PBE run on Cd2SnO4 (Pbam), (010) surface, 14.9 Å film finished: surface energy γ = 0.97 J m-2
PBEsol run on RbKSn2O3 (R-3m) finished: average electron effective mass = 0.31 m₀
PBEsol run on FeB-type YNi (010) surface, 6.1 Å thick film finished: surface energy γ = 1.45 J m-2
PET-OMat-S+D3(BJ) (machine-learned potential) run on ordered Bi2S0.5Se2.5 (#6), free-standing 2D crystal, 1 layer thick finished: formation energy per atom = -0.34 eV atom⁻¹
r2SCAN+rVV10 run on zincblende Si0.5Ge0.5 (110) surface, film thickness: 3.9 Å, termination: H finished: ionization potential = 5.14 eV
rev-vdW-DF2 run on ordered W0.5Mo0.5Se1.5Te0.5 (#156), neutral selenium-on-molybdenum antisite defect (Se_Mo), cell size N_atoms = 24 finished: mean radial shift ⟨Δr⟩ of the defect's first neighbours (negative if inward) = 0.107 Å, largest host-atom relaxation distance = 0.239 Å
MS2 run on MgCu4Sn (#216), indium incorporated on the magnesium sublattice (In_Mg), 1 out of 4 (remark: doubtful: it includes the strain energy of another functional's geometry) finished: substitutional energy = 0.75 eV
PBE run on ordered Mg0.25Hg0.25Zn0.5S (#156), neutral missing mercury atom (v_Hg), cell size N_atoms = 32 (remark: doubtful) finished: total spin moment per cell = 0.150 Bohr magnetons, largest local magnetic moment (spin contribution) = 0.037 Bohr magnetons